According to r2SCAN+U and HSE06, MgTi4O8 in P1 has a highest thickness-shear piezoelectric coupling K² of 13.6 %, a maximum clamped-film piezoelectric constant e_31,f of 1.68 C/m² and a max. energy harvesting FoM of 16.3 GPa.
At the r2SCAN level, Zn2Ga2O5 in R3m shows a highest thickness-shear piezoelectric coupling K² of 0.6 %, a maximum clamped-film piezoelectric constant e_31,f of 0.30 C/m² and a max. energy harvesting FoM of 0.9 GPa.
At the r2SCAN+U and HSE06 level, Bi2FeAlO6 in R3 shows a highest thickness-shear piezoelectric coupling K² of 54.1 %, a maximum clamped-film piezoelectric constant e_31,f of 6.75 C/m² and a max. energy harvesting FoM of 49.6 GPa.
At the r2SCAN level, Na2Ca2(CO3)3 in Amm2 shows a highest thickness-shear piezoelectric coupling K² of 0.6 %, a maximum clamped-film piezoelectric constant e_31,f of 0.18 C/m² and a max. energy harvesting FoM of 0.55 GPa.
At the r2SCAN level, MoO3 in R3c shows a highest thickness-shear piezoelectric coupling K² of 77.7 %, a maximum clamped-film piezoelectric constant e_31,f of 6.90 C/m² and a max. energy harvesting FoM of 77.8 GPa.
At the r2SCAN level, Mg3SeS2 in Cc shows a highest thickness-shear piezoelectric coupling K² of 4.3 %, a maximum clamped-film piezoelectric constant e_31,f of 0.28 C/m² and a max. energy harvesting FoM of 1.4 GPa.
According to r2SCAN+rVV10 and r2SCAN, MgAl2Te2Se2 in P1 has a highest thickness-shear piezoelectric coupling K² of 1.6 %, a maximum clamped-film piezoelectric constant e_31,f of 0.17 C/m² and a max. energy harvesting FoM of 0.4 GPa.
At the r2SCAN+rVV10 and r2SCAN level, AgAlP2Se6 in C2 shows a highest thickness-shear piezoelectric coupling K² of 0.9 %, a maximum clamped-film piezoelectric constant e_31,f of 0.25 C/m² and a max. energy harvesting FoM of 0.5 GPa.
At the r2SCAN level, Zn4P6N12Se in I-43m shows a highest thickness-shear piezoelectric coupling K² of 0.2 %, a maximum clamped-film piezoelectric constant e_31,f of 0.12 C/m² and a max. energy harvesting FoM of 0.2 GPa.
According to r2SCAN, NaZnSiO3(OH) in P2_12_12_1 has a highest thickness-shear piezoelectric coupling K² of 1.0 %, a maximum clamped-film piezoelectric constant e_31,f of 0.23 C/m² and a max. energy harvesting FoM of 0.8 GPa.
According to r2SCAN, CaBi2TiO6 in R3 has a highest thickness-shear piezoelectric coupling K² of 62.4 %, a maximum clamped-film piezoelectric constant e_31,f of 5.86 C/m² and a max. energy harvesting FoM of 65.0 GPa.
According to r2SCAN, Y2VO4(AsO4) in I-4m2 has a highest thickness-shear piezoelectric coupling K² of 0.5 %, a maximum clamped-film piezoelectric constant e_31,f of 0.20 C/m² and a max. energy harvesting FoM of 0.44 GPa.
At the r2SCAN level, ordered CuAlSe0.5S1.5 in C2 shows a highest thickness-shear piezoelectric coupling K² of 0.4 %, a maximum clamped-film piezoelectric constant e_31,f of 0.12 C/m² and a max. energy harvesting FoM of 0.2 GPa.
At the r2SCAN+rVV10 and r2SCAN level, ordered Hg0.5Zn0.5Se in Cm shows a highest thickness-shear piezoelectric coupling K² of 2.4 %, a maximum clamped-film piezoelectric constant e_31,f of 0.36 C/m² and a max. energy harvesting FoM of 1.0 GPa.
According to r2SCAN, monoclinic Cu2SiS3 has a highest thickness-shear piezoelectric coupling K² of 0.3 %, a maximum clamped-film piezoelectric constant e_31,f of 0.11 C/m² and a max. energy harvesting FoM of 0.14 GPa.
According to r2SCAN+rVV10 and r2SCAN, BaZnSnS4 in Fdd2 has a highest thickness-shear piezoelectric coupling K² of 0.1 %, a maximum clamped-film piezoelectric constant e_31,f of 0.07 C/m² and a max. energy harvesting FoM of 0.06 GPa.
According to r2SCAN, luzonite Ga0.75Al0.25As has a highest thickness-shear piezoelectric coupling K² of 0.6 %, a maximum clamped-film piezoelectric constant e_31,f of 0.19 C/m² and a max. energy harvesting FoM of 0.3 GPa.
At the r2SCAN and HSE06 level, Gd3CuSiS7 in P63 shows a highest thickness-shear piezoelectric coupling K² of 10.5 %, a maximum clamped-film piezoelectric constant e_31,f of 1.07 C/m² and a max. energy harvesting FoM of 7.0 GPa.
According to r2SCAN and PBEsol+U, TlV5S8 in Cm has a highest thickness-shear piezoelectric coupling K² of 0.5 %, a maximum clamped-film piezoelectric constant e_31,f of 0.29 C/m² and a max. energy harvesting FoM of 0.31 GPa.
According to r2SCAN, Ti2Fe3As2 in R3m has a highest thickness-shear piezoelectric coupling K² of 0.5 %, a maximum clamped-film piezoelectric constant e_31,f of 0.64 C/m² and a max. energy harvesting FoM of 0.82 GPa.
According to r2SCAN+rVV10 and r2SCAN, ordered CdTe0.5S0.5 in R3m has a highest thickness-shear piezoelectric coupling K² of 1.5 %, a maximum clamped-film piezoelectric constant e_31,f of 0.19 C/m² and a max. energy harvesting FoM of 0.4 GPa.
According to r2SCAN+rVV10 and r2SCAN, HgCd2Se3 in Cc has a highest thickness-shear piezoelectric coupling K² of 2.6 %, a maximum clamped-film piezoelectric constant e_31,f of 0.31 C/m² and a max. energy harvesting FoM of 0.8 GPa.
According to r2SCAN, LaYCu2O2Se2 in P4mm has a highest thickness-shear piezoelectric coupling K² of 9.7 %, a maximum clamped-film piezoelectric constant e_31,f of 0.82 C/m² and a max. energy harvesting FoM of 3.7 GPa.
According to r2SCAN and HSE06, ZnMnGa4S8 in C2 has a highest thickness-shear piezoelectric coupling K² of 0.6 %, a maximum clamped-film piezoelectric constant e_31,f of 0.16 C/m² and a max. energy harvesting FoM of 0.34 GPa.
According to r2SCAN+rVV10 and r2SCAN, Sr3P4 in Fdd2 has a highest thickness-shear piezoelectric coupling K² of 0.1 %, a maximum clamped-film piezoelectric constant e_31,f of 0.13 C/m² and a max. energy harvesting FoM of 0.1 GPa.
According to r2SCAN, Bi6TiO8(PO4)2 in C2 has a highest thickness-shear piezoelectric coupling K² of 8.4 %, a maximum clamped-film piezoelectric constant e_31,f of 1.14 C/m² and a max. energy harvesting FoM of 3.8 GPa.
At the r2SCAN level, ordered CuInTe0.5S1.5 in C2 shows a highest thickness-shear piezoelectric coupling K² of 0.8 %, a maximum clamped-film piezoelectric constant e_31,f of 0.21 C/m² and a max. energy harvesting FoM of 0.3 GPa.
At the r2SCAN+rVV10 and r2SCAN level, BaGa2GeSe6 in P1 shows a highest thickness-shear piezoelectric coupling K² of 7.4 %, a maximum clamped-film piezoelectric constant e_31,f of 0.45 C/m² and a max. energy harvesting FoM of 1.6 GPa.
According to r2SCAN+U and HSE06, Co5GaS8 in F-43m has a highest thickness-shear piezoelectric coupling K² of 0.4 %, a maximum clamped-film piezoelectric constant e_31,f of 0.18 C/m² and a max. energy harvesting FoM of 0.27 GPa.
At the r2SCAN+U and HSE06 level, La3MnGa5O14 in P321 shows a highest thickness-shear piezoelectric coupling K² of 1.9 %, a maximum clamped-film piezoelectric constant e_31,f of 0.60 C/m² and a max. energy harvesting FoM of 2.3 GPa.
According to r2SCAN, Y2P4O13 in C2221 has a highest thickness-shear piezoelectric coupling K² of 0.0 %, a maximum clamped-film piezoelectric constant e_31,f of 0.01 C/m² and a max. energy harvesting FoM of 0 GPa.
At the r2SCAN level, SrZnOS in Cmc21 shows a highest thickness-shear piezoelectric coupling K² of 5.9 %, a maximum clamped-film piezoelectric constant e_31,f of 0.51 C/m² and a max. energy harvesting FoM of 3.0 GPa.